Formula & Space group & Method & Hole mass (harmonic mean over directions) [m_e] \\
\hline
Fr2AuScBr2Cl4 & I4/mmm & r2SCAN+SOC & 1.065 \\